Computed values

SiBr$_4$ + GeH$_3$ → SiBr$_3$ + GeH$_3$Br (abstraction, gas phase) | ωB97X-D3(BJ) | newly formed Ge–Br bond distance in product 2: 2.30 Å | Mayer bond order of the second product's new germanium–bromine bond: 1.01 | Hirshfeld atomic charge of Ge in the second reaction product: 0.30 e